Relaxed structures from a DFT study of an N vacancy near the interface of Si3N4 on GaN(1-100)

They can include metastable forms and reference structures, such as a clean host or a free molecule. Learned potentials proposed many of the starting structures, and made any amorphous part.

A periodic cell (Ga80H18N149Si50, charge -1), relaxed in r2SCAN:
297
Lattice="12.7344 0 0 0 10.3688 0 -0.7444 -0.0573 24.4299" pbc="T T T"
H 7.703 9.904 0.005
Ga 4.669 2.457 0.487
Ga 10.934 2.451 0.53
Ga 7.772 2.586 0.465
N 4.506 4.467 0.567
N 1.183 4.591 0.634
N 1.416 9.65 0.627
Ga 1.477 2.566 0.691
N 10.777 4.46 0.724
N 7.659 4.597 0.701
N 10.832 9.697 0.692
Ga 1.241 7.732 0.902
Ga 4.525 7.744 0.936
Ga 10.805 7.733 0.935
N 4.721 9.696 0.866
Ga 7.682 7.699 0.976
N 7.762 9.638 0.988
N 9.338 1.944 1.545
Ga 12.531 10.361 1.522
N 12.537 1.938 1.552
N 6.257 1.962 1.591
Ga 3.035 0.015 1.681
Ga 9.345 0.008 1.743
N 3.103 1.99 1.667
Ga 6.044 5.094 1.694
Ga 9.238 5.124 1.743
Ga 12.372 5.151 1.677
N 2.877 7.163 1.746
Ga 6.212 0.027 1.814
Ga 2.625 5.217 1.836
N 6.075 7.036 1.833
N 12.384 7.119 1.846
N 9.258 7.064 1.88
Ga 12.547 2.554 3.433
N 12.541 9.75 3.421
Ga 6.233 2.531 3.47
Ga 9.364 2.547 3.451
N 6.182 4.465 3.512
N 9.296 4.482 3.549
N 12.393 4.486 3.485
N 3.002 9.698 3.494
Ga 3.215 2.706 3.553
Ga 2.928 7.738 3.58
Ga 6.094 7.659 3.63
Ga 9.296 7.74 3.649
Ga 12.462 7.791 3.615
N 6.187 9.631 3.59
N 9.369 9.699 3.555
Ga 1.366 5.2 4.161
N 1.466 1.984 4.337
Ga 1.412 0.018 4.371
N 7.81 1.893 4.425
N 10.964 1.92 4.396
Ga 4.473 4.882 4.407
Ga 10.973 10.348 4.424
N 4.719 1.813 4.478
Ga 7.717 5.129 4.473
Ga 10.883 5.145 4.462
N 4.478 6.963 4.48
N 7.707 7.075 4.537
N 10.891 7.103 4.533
N 1.322 7.155 4.483
Ga 4.593 10.282 4.464
Ga 7.769 10.314 4.473
N 1.416 4.539 6.129
Ga 1.425 2.587 6.192
N 1.391 9.714 6.221
Ga 4.621 2.526 6.287
Ga 7.774 2.537 6.275
Ga 10.959 2.553 6.252
N 4.6 4.471 6.336
N 7.749 4.484 6.306
N 10.925 4.501 6.295
Ga 1.368 7.747 6.295
Ga 4.541 7.67 6.294
Ga 7.728 7.725 6.344
Ga 10.915 7.737 6.341
N 4.561 9.634 6.288
N 7.772 9.677 6.294
N 10.97 9.695 6.266
Ga -0.171 5.135 7.133
N -0.162 1.929 7.17
N 2.992 1.915 7.179
N 6.199 1.898 7.241
N 9.376 1.909 7.202
Ga 2.974 5.132 7.159
Ga 6.167 5.132 7.236
Ga 9.332 5.128 7.228
N -0.215 7.089 7.215
N 2.945 7.086 7.221
N 6.138 7.084 7.249
Ga -0.171 10.342 7.177
Ga 2.969 10.328 7.167
Ga 6.162 10.314 7.167
Ga 9.371 10.326 7.172
N 9.319 7.081 7.25
Ga -0.167 2.535 9.028
Ga 9.365 2.542 9.049
Ga 2.999 2.573 9.018
N -0.184 4.486 8.996
N 2.99 4.521 9.034
Ga -0.229 7.719 9.032
Ga 2.964 7.742 9.032
N -0.167 9.678 9.018
N 2.972 9.699 9.009
N 6.167 9.704 8.987
N 9.361 9.67 8.988
Ga 6.187 2.575 9.075
N 6.17 4.517 9.083
N 9.311 4.49 9.071
Ga 9.298 7.716 9.074
Ga 6.141 7.751 9.07
Ga 4.578 0.021 9.864
Ga 1.393 5.127 9.943
Ga 10.938 5.088 9.927
N 10.906 7.041 9.936
N 1.363 7.087 9.942
Ga 7.772 10.34 9.873
Ga 10.954 10.284 9.903
N 1.435 1.902 9.986
N 7.786 1.933 10.009
N 10.974 1.871 9.963
N 4.568 1.981 10.009
Ga 7.728 5.145 10.049
Ga 4.585 5.16 10
N 4.542 7.113 9.98
N 7.707 7.096 10.04
Ga 1.411 10.317 9.984
N 7.771 9.678 11.644
N 4.624 9.772 11.641
N 10.917 4.397 11.741
Ga 1.306 7.732 11.741
N 10.96 9.582 11.689
Ga 1.47 2.521 11.825
Ga 10.991 2.454 11.816
N 1.416 4.466 11.775
Ga 10.843 7.64 11.754
Ga 4.496 7.813 11.774
Ga 7.814 2.592 11.862
Ga 4.576 2.668 11.865
N 7.673 4.544 11.914
N 4.617 4.615 11.879
Ga 7.659 7.755 11.891
N 1.441 9.69 11.852
Ga 6.235 0.045 12.538
N 6.185 1.967 12.648
N -0.293 6.958 12.629
Ga 9.373 10.143 12.621
N -0.083 1.851 12.749
Ga -0.223 4.959 12.699
N 2.862 7.102 12.705
Ga -0.217 10.245 12.749
N 9.399 1.733 12.791
Ga 9.35 4.959 12.782
Ga 2.951 5.167 12.756
N 9.281 6.942 12.767
Ga 3.146 10.334 12.76
N 6.008 7.369 12.936
N 3.044 1.928 12.977
Ga 6.129 5.297 13.042
H 6.173 2.142 13.655
N 3.845 9.174 14.146
H 11.972 9.903 14.138
Si 2.674 7.987 14.227
N 8.974 9.206 14.216
N -0.311 4.047 14.344
Si -0.29 7.418 14.294
N 9.308 3.887 14.37
N 3.168 4.353 14.413
Si 9.285 7.547 14.443
Si 5.457 8.56 14.357
N 6.375 9.975 14.369
Si 9.591 2.196 14.51
Si -0.098 2.386 14.455
Si 2.917 2.665 14.645
N 1.059 8.455 14.61
N 6.021 5.004 14.996
N 10.89 7.514 14.96
N 11.176 1.784 15.13
Si 7.879 10.05 15.186
N 1.405 2.151 15.392
N 0.296 6.288 15.417
Si 4.475 4.43 15.526
N 8.425 6.332 15.496
H 11.182 0.867 15.56
N 8.584 1.24 15.627
N 2.877 7.157 15.691
N 4.274 2.659 15.806
Si -0.36 4.828 15.845
N 5.573 7.582 15.756
Si 9.18 4.691 15.852
Si 6.762 6.316 16.041
H 10.947 7.308 15.95
Si 1.274 7.451 16.094
H 7.322 3.529 16.444
N 10.777 4.862 16.512
N 7.684 9.059 16.549
Si 4.192 7.124 16.697
H 6.706 8.824 16.692
N 2.223 0.113 16.893
N 8.245 3.573 16.877
N 4.258 5.379 16.988
Si 1.614 1.761 17.14
H 1.584 4.867 17.11
N 0.643 4.504 17.227
Si 8.644 1.897 17.298
Si 4.42 2.247 17.473
N 0.789 8.027 17.568
H 9.898 9.779 17.578
N 6.601 6.266 17.906
Si 1.033 9.728 17.852
N 12.038 9.955 17.936
N 4.781 0.604 18.024
Si 8.525 9.478 17.952
N 2.843 2.523 18.141
Si 10.856 5.353 18.122
N 3.837 8.108 18.083
Si 3.425 9.851 18.102
N 5.614 3.298 18.238
N 7.733 0.679 18.308
N 0.228 2.008 18.267
N 10.094 2.129 18.276
Si 5.358 5.099 18.261
N 10.9 7.048 18.302
Si 12.079 8.221 18.475
Si 11.491 1.054 18.708
Si 0.364 3.71 18.722
H 2.31 6.223 18.865
Si 6.202 0.287 19.035
N 9.326 5.144 18.972
N 8.454 8.088 18.963
N 11.571 4.234 19.237
N 2.08 9.862 19.238
Si 6.853 7.519 19.285
Si 9.957 3.532 19.416
Si 9.532 6.852 19.391
Si 3.404 7.015 19.422
N 6.036 9.016 19.415
N 4.734 5.856 19.715
Si 5.787 2.784 19.911
Si 2.751 2.899 19.865
N 1.564 4.184 19.9
H 7.505 4.362 19.894
N -0.149 8.38 20.083
H 5.331 8.944 20.145
N 11.02 0.449 20.353
N 6 1.185 20.511
N 4.304 3.28 20.502
Si 1.478 8.956 20.533
N 6.957 3.843 20.583
N 2.814 7.854 20.821
N 9.446 2.842 20.934
N 2.117 1.831 21.019
H 12.065 3.36 20.976
N 9.966 6.901 21.008
N 6.87 7.223 21.006
Si 4.739 4.812 21.134
H 10.662 6.181 21.23
Si 11.859 9.511 21.174
H 7.027 6.267 21.292
H 2.81 1.219 21.435
N -0.64 2.512 21.529
Si 1.715 5.001 21.453
Si 10.607 1.707 21.552
N 0.675 9.811 21.817
Si 8.011 3.241 21.879
N 3.309 5.209 21.895
Si 0.946 2.334 22.161
Si 5.872 1.018 22.309
N 1.119 6.417 22.334
H 11.502 3.921 22.45
Si 9.763 7.837 22.388
Si 2.596 7.463 22.513
Si 6.916 8.269 22.452
N 10.963 9.063 22.535
N 1.155 3.944 22.633
N 8.494 9.042 22.64
N 5.534 4.845 22.701
N 5.722 9.591 22.672
N 8.405 4.624 22.841
N 11.389 4.875 22.803
N 7.112 2.105 22.906
N 2.671 9.2 23.109
N 10.13 1.325 23.191
N 4.419 1.27 23.314
Si 0.271 5.217 23.397
Si 9.818 10.028 23.391
Si 1.208 10.109 23.399
Si 4.014 5.277 23.472
Si 6.948 5.33 23.532
Si 4.168 9.937 23.547
N 1.044 1.423 23.583
Si 9.905 5.169 23.564
N 9.864 6.832 23.733
N 3.716 6.926 23.681
N 6.869 7.031 23.652
H -0.006 6.862 24.071

A periodic cell (Ga80H18N149Si50, net moment 1 μB), relaxed in r2SCAN:
297
Lattice="12.7344 0 0 0 10.3688 0 -0.7444 -0.0573 24.4299" pbc="T T T"
H 7.705 9.911 0.002
Ga 4.675 2.439 0.468
Ga 10.933 2.446 0.524
Ga 7.778 2.588 0.457
N 4.51 4.478 0.559
N 1.424 9.632 0.629
Ga 1.46 2.546 0.674
N 10.802 4.461 0.739
N 1.225 4.582 0.651
N 7.669 4.603 0.707
N 10.837 9.694 0.694
Ga 1.257 7.711 0.907
Ga 10.818 7.73 0.932
Ga 4.541 7.756 0.934
N 4.722 9.702 0.865
Ga 7.699 7.71 0.971
N 7.763 9.648 0.987
N 9.336 1.948 1.545
Ga 12.533 10.347 1.521
N 12.536 1.928 1.554
N 3.094 1.985 1.646
N 6.251 1.98 1.586
Ga 2.826 5.16 1.623
Ga 3.029 0.001 1.665
Ga 9.35 0.011 1.741
Ga 6.073 5.118 1.694
Ga 9.257 5.131 1.743
Ga 12.409 5.152 1.681
Ga 6.215 0.043 1.807
N 2.897 7.113 1.752
N 6.087 7.054 1.837
N 12.399 7.112 1.847
N 9.269 7.07 1.881
Ga 12.532 2.544 3.43
Ga 9.352 2.55 3.447
N 12.539 9.735 3.425
Ga 6.21 2.55 3.462
Ga 3.118 2.656 3.512
N 6.142 4.487 3.514
N 12.455 4.489 3.495
N 2.991 9.696 3.484
N 9.301 4.489 3.55
Ga 2.938 7.733 3.572
Ga 6.112 7.703 3.628
Ga 9.305 7.746 3.649
Ga 12.471 7.776 3.616
N 6.174 9.672 3.592
N 9.363 9.707 3.555
Ga 1.363 5.164 4.304
Ga 1.399 0.001 4.375
N 4.653 1.88 4.446
N 7.785 1.913 4.418
N 10.953 1.924 4.393
N 1.44 1.972 4.351
Ga 4.5 5.011 4.443
Ga 10.969 10.347 4.426
Ga 7.717 5.143 4.472
Ga 10.897 5.145 4.463
N 4.497 7.018 4.488
N 1.346 7.115 4.477
N 7.709 7.09 4.533
N 10.901 7.1 4.532
Ga 4.571 10.317 4.455
Ga 7.767 10.333 4.474
Ga 1.408 2.569 6.222
N 1.405 4.523 6.19
N 1.385 9.706 6.219
Ga 4.599 2.545 6.287
Ga 7.764 2.55 6.275
Ga 10.948 2.552 6.257
N 4.579 4.492 6.322
N 7.737 4.498 6.299
N 10.922 4.501 6.293
Ga 1.37 7.743 6.301
Ga 4.542 7.708 6.311
Ga 7.727 7.737 6.346
Ga 10.912 7.738 6.344
N 4.554 9.668 6.276
N 7.765 9.689 6.289
N 10.963 9.696 6.264
N -0.177 1.922 7.177
N 2.984 1.921 7.184
N 6.181 1.916 7.226
N 9.363 1.915 7.197
Ga -0.195 5.136 7.168
Ga 2.972 5.144 7.195
Ga 6.16 5.147 7.239
Ga 9.325 5.133 7.228
N -0.216 7.089 7.214
N 2.949 7.096 7.223
N 6.134 7.098 7.247
N 9.315 7.086 7.247
Ga -0.181 10.335 7.184
Ga 2.961 10.334 7.175
Ga 6.158 10.331 7.169
Ga 9.364 10.331 7.175
Ga -0.178 2.532 9.041
Ga 2.991 2.575 9.031
N -0.194 4.484 9.011
N 2.987 4.524 9.046
Ga -0.234 7.721 9.039
Ga 2.959 7.748 9.044
N -0.172 9.678 9.019
N 2.967 9.703 9.009
N 6.16 9.712 8.982
N 9.354 9.673 8.985
Ga 9.357 2.545 9.051
Ga 6.178 2.581 9.075
N 6.16 4.524 9.075
N 9.304 4.493 9.066
Ga 9.293 7.719 9.077
Ga 6.138 7.759 9.076
Ga 4.574 0.025 9.869
Ga 10.926 5.089 9.939
N 10.901 7.042 9.934
N 1.358 7.087 9.943
Ga 7.766 10.343 9.874
Ga 10.946 10.284 9.907
N 1.427 1.903 9.988
N 7.776 1.937 10.003
N 10.963 1.871 9.964
N 4.563 1.984 10.008
Ga 1.386 5.128 9.957
Ga 7.722 5.149 10.05
Ga 4.582 5.166 10.012
N 4.539 7.118 9.98
N 7.702 7.099 10.038
Ga 1.405 10.318 9.991
N 7.766 9.679 11.641
N 4.62 9.774 11.641
N 10.911 4.396 11.745
Ga 1.301 7.732 11.747
N 10.955 9.582 11.688
Ga 1.465 2.521 11.832
Ga 10.984 2.453 11.822
N 1.411 4.465 11.78
Ga 10.838 7.64 11.757
Ga 4.493 7.816 11.78
Ga 7.809 2.593 11.863
Ga 4.572 2.669 11.872
N 7.668 4.545 11.91
N 4.613 4.616 11.882
Ga 7.656 7.757 11.895
N 1.437 9.689 11.852
Ga 6.231 0.046 12.542
N 6.181 1.968 12.649
N -0.297 6.958 12.629
Ga 9.368 10.143 12.622
N -0.089 1.849 12.749
Ga -0.229 4.959 12.704
N 2.859 7.102 12.704
N 9.393 1.733 12.79
Ga 9.343 4.958 12.785
Ga 2.947 5.167 12.762
N 9.277 6.942 12.766
Ga -0.223 10.244 12.752
Ga 3.143 10.334 12.764
N 6.006 7.368 12.935
N 3.04 1.927 12.977
Ga 6.127 5.299 13.045
H 6.171 2.143 13.656
N 3.843 9.172 14.145
H 11.964 9.896 14.138
Si 2.672 7.986 14.228
N 8.969 9.204 14.213
N -0.313 4.043 14.346
Si -0.293 7.419 14.295
N 9.304 3.885 14.37
N 3.167 4.35 14.415
Si 9.283 7.546 14.443
Si 5.456 8.56 14.359
N 6.372 9.976 14.37
Si 9.587 2.194 14.51
Si -0.102 2.383 14.457
Si 2.915 2.663 14.647
N 1.058 8.454 14.61
N 6.022 5.002 14.995
N 10.887 7.514 14.961
N 11.172 1.78 15.129
Si 7.878 10.048 15.186
N 1.404 2.148 15.393
N 0.294 6.286 15.415
Si 4.476 4.427 15.525
N 8.426 6.33 15.495
H 11.176 0.862 15.558
N 8.581 1.237 15.627
N 2.876 7.153 15.69
N 4.275 2.655 15.805
Si -0.36 4.826 15.846
N 5.574 7.579 15.756
Si 9.18 4.689 15.853
H 10.944 7.3 15.95
Si 6.764 6.315 16.038
Si 1.274 7.447 16.092
H 7.324 3.525 16.441
N 10.777 4.857 16.513
N 7.685 9.054 16.549
Si 4.192 7.12 16.694
H 6.708 8.818 16.691
N 2.226 0.111 16.891
N 8.245 3.57 16.878
N 4.26 5.376 16.987
Si 1.615 1.758 17.137
H 1.586 4.869 17.111
N 0.644 4.506 17.229
Si 8.643 1.894 17.297
Si 4.422 2.243 17.47
N 0.789 8.023 17.567
H 9.901 9.775 17.578
Si 1.034 9.725 17.847
N 6.606 6.263 17.903
N 12.039 9.953 17.936
N 4.782 0.601 18.027
Si 8.527 9.474 17.951
N 2.846 2.521 18.139
Si 10.858 5.349 18.123
N 3.84 8.104 18.081
Si 3.426 9.847 18.099
N 5.617 3.294 18.239
N 7.735 0.675 18.309
N 0.229 2.007 18.265
N 10.094 2.125 18.276
Si 5.365 5.096 18.255
N 10.9 7.044 18.303
Si 12.078 8.219 18.47
Si 11.493 1.053 18.702
Si 0.365 3.708 18.719
H 2.314 6.214 18.866
Si 6.205 0.281 19.033
N 9.327 5.14 18.974
N 8.455 8.085 18.966
N 11.572 4.229 19.241
N 2.081 9.857 19.235
Si 6.854 7.515 19.282
Si 9.957 3.528 19.412
Si 9.532 6.848 19.389
Si 3.41 7.009 19.416
N 6.037 9.011 19.418
N 4.744 5.853 19.711
Si 5.789 2.78 19.909
Si 2.754 2.891 19.859
N 1.566 4.177 19.904
H 7.499 4.365 19.899
N -0.152 8.374 20.08
H 5.32 8.937 20.136
N 11.03 0.455 20.356
N 6.008 1.183 20.512
N 4.306 3.273 20.507
Si 1.476 8.945 20.522
N 6.949 3.849 20.591
N 2.818 7.849 20.816
N 9.444 2.839 20.934
N 2.107 1.821 21.006
H 12.07 3.344 20.957
N 9.965 6.893 21.009
N 6.872 7.22 21.007
Si 4.759 4.806 21.123
H 10.67 6.18 21.223
Si 11.862 9.51 21.169
H 7.057 6.268 21.291
H 2.77 1.157 21.383
Si 1.73 4.993 21.45
Si 10.608 1.707 21.553
N -0.644 2.523 21.551
N 0.681 9.798 21.813
Si 8.014 3.24 21.879
N 3.326 5.219 21.883
Si 0.95 2.327 22.156
Si 5.878 1.017 22.301
N 1.131 6.406 22.337
Si 9.77 7.833 22.387
Si 6.92 8.268 22.446
H 11.523 3.906 22.455
Si 2.602 7.461 22.503
N 10.968 9.062 22.535
N 1.184 3.934 22.642
N 8.498 9.037 22.644
N 5.546 4.84 22.707
N 5.725 9.592 22.673
N 11.41 4.859 22.825
N 7.113 2.106 22.909
N 8.418 4.616 22.854
N 2.676 9.194 23.111
N 10.131 1.323 23.195
N 4.421 1.268 23.312
Si 0.289 5.208 23.392
Si 4.034 5.291 23.448
Si 9.821 10.024 23.388
Si 1.209 10.095 23.391
Si 6.962 5.333 23.532
Si 4.172 9.934 23.538
N 1.038 1.407 23.577
Si 9.922 5.165 23.572
N 9.875 6.827 23.734
N 3.716 6.928 23.686
N 6.873 7.032 23.653
H 0.012 6.845 24.075

A periodic cell (Ga80H18N149Si50, net moment 1 μB), relaxed in r2SCAN:
297
Lattice="12.7344 0 0 0 10.3688 0 -0.7444 -0.0573 24.4299" pbc="T T T"
Ga 4.697 2.396 0.421
Ga 10.946 2.434 0.532
Ga 7.787 2.582 0.455
N 4.586 4.427 0.491
Ga 1.456 2.499 0.642
N 1.431 9.562 0.617
N 1.274 4.541 0.686
N 7.688 4.597 0.714
N 10.847 9.682 0.695
N 10.835 4.454 0.772
Ga 1.294 7.636 0.931
Ga 4.546 7.701 0.947
Ga 10.841 7.718 0.937
N 4.744 9.646 0.855
Ga 7.713 7.707 0.967
N 7.772 9.646 0.983
N 3.104 1.877 1.538
N 9.342 1.947 1.545
Ga 12.548 10.32 1.521
N 12.546 1.909 1.562
N 6.252 1.98 1.578
Ga 2.967 4.981 1.587
Ga 3.038 10.303 1.621
Ga 9.358 0.009 1.738
Ga 6.087 5.113 1.697
Ga 9.277 5.136 1.75
Ga 12.459 5.137 1.718
Ga 6.218 0.044 1.794
N 2.918 6.981 1.796
N 6.109 7.049 1.847
N 9.284 7.075 1.883
N 12.418 7.096 1.863
Ga 3.036 2.656 3.332
Ga 9.338 2.564 3.445
Ga 12.54 2.561 3.437
N 12.532 9.735 3.428
Ga 6.164 2.585 3.451
N 6.046 4.525 3.537
N 12.56 4.514 3.549
N 2.975 9.693 3.462
N 9.3 4.505 3.563
Ga 2.932 7.732 3.582
Ga 6.122 7.755 3.623
Ga 12.475 7.774 3.629
N 6.157 9.724 3.592
N 9.355 9.722 3.558
Ga 9.308 7.756 3.652
N 1.44 1.984 4.344
Ga 1.392 0.009 4.368
Ga 4.535 0.006 4.429
Ga 10.964 -0.006 4.423
N 7.751 1.949 4.407
N 10.945 1.945 4.39
N 4.557 1.974 4.387
Ga 7.757 -0.003 4.469
Ga 1.458 5.183 4.499
Ga 4.411 5.174 4.492
Ga 7.684 5.164 4.467
Ga 10.927 5.155 4.47
N 1.341 7.138 4.505
N 4.52 7.129 4.508
N 7.706 7.113 4.531
N 10.9 7.108 4.538
Ga 1.393 2.575 6.234
N 1.375 9.735 6.223
Ga 4.562 2.584 6.258
Ga 7.744 2.58 6.267
Ga 10.934 2.569 6.258
N 1.366 4.52 6.326
N 4.547 4.528 6.323
N 7.714 4.526 6.295
N 10.908 4.518 6.303
Ga 1.359 7.775 6.322
Ga 4.535 7.776 6.33
Ga 7.716 7.763 6.344
Ga 10.902 7.755 6.348
N 4.538 9.734 6.263
N 7.749 9.717 6.284
N 10.95 9.713 6.263
Ga 2.948 -0.001 7.182
Ga 6.145 0 7.163
N -0.197 1.933 7.182
N 2.972 1.949 7.19
N 9.342 1.936 7.191
N 6.15 1.953 7.203
Ga 2.96 5.171 7.242
Ga 6.139 5.176 7.237
Ga 9.306 5.155 7.225
Ga 12.502 5.154 7.222
N 2.945 7.127 7.233
N 6.122 7.13 7.249
N 9.301 7.107 7.247
N 12.504 7.11 7.228
Ga -0.197 10.351 7.188
Ga 9.35 10.351 7.172
Ga -0.193 2.547 9.048
Ga 2.98 2.596 9.038
Ga 9.342 2.563 9.048
N -0.184 9.694 9.024
N 2.957 9.724 9.012
N 6.147 9.737 8.974
N 9.341 9.691 8.982
Ga 6.159 2.604 9.064
N -0.219 4.497 9.051
N 2.981 4.543 9.08
N 6.144 4.546 9.072
N 9.289 4.511 9.064
Ga -0.248 7.739 9.051
Ga 9.281 7.737 9.079
Ga 2.949 7.77 9.056
Ga 6.13 7.782 9.08
Ga 4.565 0.044 9.873
Ga 7.753 -0.008 9.873
N 1.346 7.103 9.95
N 10.885 7.056 9.941
Ga 10.932 10.299 9.908
N 1.415 1.919 9.991
N 10.945 1.884 9.966
N 4.553 2.002 10.009
N 7.758 1.954 9.995
Ga 1.371 5.143 9.976
Ga 10.902 5.104 9.958
Ga 4.576 5.186 10.027
Ga 7.709 5.165 10.048
N 4.532 7.138 9.985
N 7.691 7.116 10.04
Ga 1.394 10.334 9.995
N 7.755 9.692 11.639
N 4.613 9.787 11.643
N 10.945 9.592 11.687
Ga 1.456 2.531 11.836
Ga 10.972 2.463 11.825
N 10.896 4.405 11.758
N 1.402 4.475 11.795
Ga 1.292 7.742 11.754
Ga 10.829 7.651 11.763
Ga 4.487 7.83 11.785
Ga 7.798 2.604 11.859
Ga 4.565 2.68 11.874
N 4.608 4.627 11.891
N 7.658 4.556 11.908
Ga 7.649 7.768 11.898
N 1.43 9.698 11.855
Ga 6.224 0.057 12.547
N -0.307 6.967 12.634
Ga 9.357 10.151 12.62
N -0.099 1.853 12.748
N 6.173 1.978 12.651
Ga -0.24 4.966 12.714
N 2.853 7.109 12.705
Ga -0.233 10.25 12.75
Ga 3.136 -0.028 12.767
N 9.381 1.74 12.788
Ga 9.33 4.965 12.793
Ga 2.94 5.175 12.771
N 9.269 6.948 12.769
N 6 7.377 12.937
N 3.032 1.933 12.976
Ga 6.121 5.306 13.045
H 6.165 2.156 13.657
N 3.841 9.176 14.148
H 11.964 9.889 14.136
Si 2.67 7.99 14.23
N 8.965 9.208 14.209
Si -0.298 7.424 14.301
N 9.297 3.885 14.373
N -0.315 4.04 14.35
N 3.164 4.35 14.42
Si 9.28 7.55 14.447
Si 5.453 8.563 14.361
N 6.369 9.98 14.374
Si 9.579 2.195 14.51
Si -0.107 2.38 14.458
Si 2.911 2.662 14.647
N 1.057 8.453 14.617
N 6.023 4.999 14.991
N 10.883 7.519 14.97
N 11.165 1.776 15.126
Si 7.875 10.048 15.187
N 1.401 2.141 15.392
N 0.29 6.282 15.413
Si 4.479 4.42 15.522
N 8.428 6.328 15.494
H 11.167 0.858 15.554
N 8.578 1.236 15.628
N 2.879 7.144 15.685
N 4.276 2.648 15.8
Si -0.359 4.821 15.849
N 5.575 7.577 15.754
Si 9.181 4.686 15.857
Si 6.766 6.312 16.033
H 10.937 7.289 15.955
Si 1.277 7.436 16.091
H 7.329 3.517 16.45
N 10.779 4.849 16.514
N 7.69 9.047 16.546
Si 4.195 7.11 16.688
H 6.713 8.808 16.691
N 2.23 0.1 16.89
N 8.251 3.564 16.884
N 4.266 5.366 16.984
Si 1.619 1.746 17.136
H 1.591 4.859 17.11
N 0.648 4.501 17.232
Si 8.649 1.886 17.299
Si 4.428 2.23 17.464
N 0.795 8.009 17.566
H 9.908 9.765 17.573
Si 1.04 9.71 17.846
N 6.617 6.251 17.892
Si 8.536 9.463 17.948
N 12.046 9.94 17.935
N 4.787 0.587 18.021
N 2.852 2.508 18.135
Si 10.861 5.338 18.124
N 3.844 8.089 18.078
Si 3.432 9.833 18.096
N 5.627 3.279 18.231
Si 5.378 5.082 18.244
N 7.742 0.663 18.308
N 0.236 1.996 18.265
N 10.102 2.113 18.277
N 10.899 7.033 18.297
Si 12.08 8.204 18.462
Si 11.501 1.04 18.703
Si 0.372 3.697 18.721
H 2.332 6.184 18.854
Si 6.212 0.263 19.025
N 9.333 5.128 18.979
N 8.463 8.074 18.964
N 11.579 4.221 19.241
N 2.088 9.836 19.233
Si 6.863 7.499 19.275
Si 9.966 3.516 19.413
Si 9.538 6.837 19.393
Si 3.42 6.986 19.407
N 6.043 8.994 19.408
N 4.764 5.84 19.7
Si 5.804 2.76 19.901
Si 2.765 2.871 19.857
N 1.574 4.155 19.912
H 7.519 4.341 19.889
N -0.149 8.347 20.071
H 5.331 8.92 20.131
N 11.042 0.437 20.357
N 6.019 1.162 20.505
N 4.32 3.253 20.499
Si 1.484 8.91 20.51
N 6.968 3.828 20.582
N 2.823 7.817 20.81
N 9.455 2.823 20.934
N 2.119 1.797 21
H 12.069 3.354 20.955
N 9.983 6.879 21.011
N 6.891 7.203 21
Si 4.781 4.789 21.104
H 10.694 6.17 21.214
Si 11.872 9.486 21.163
H 7.021 6.243 21.285
H 2.775 1.124 21.374
N -0.634 2.518 21.526
Si 1.747 4.96 21.462
Si 10.621 1.694 21.55
N 0.696 9.757 21.798
Si 8.028 3.222 21.881
N 3.349 5.2 21.868
Si 0.951 2.298 22.142
Si 5.891 0.989 22.292
N 1.151 6.37 22.351
Si 9.79 7.814 22.393
Si 6.943 8.247 22.44
H 11.55 3.876 22.475
Si 2.615 7.43 22.501
N 10.986 9.046 22.539
N 8.518 9.018 22.644
N 1.212 3.895 22.659
N 5.587 4.843 22.673
N 5.743 9.562 22.66
N 7.117 2.089 22.906
N 8.447 4.588 22.871
N 11.442 4.822 22.861
N 2.685 9.16 23.105
N 10.143 1.311 23.194
N 4.431 1.223 23.294
Si 0.322 5.176 23.423
Si 4.077 5.274 23.418
Si 1.206 10.047 23.378
Si 9.837 10.011 23.387
N 0.982 1.353 23.547
Si 6.99 5.321 23.532
Si 4.187 9.888 23.528
Si 9.952 5.143 23.593
N 9.9 6.807 23.74
N 3.731 6.9 23.687
N 6.895 7.018 23.653
H 0.022 6.771 24.103
H 6.97 9.846 24.427
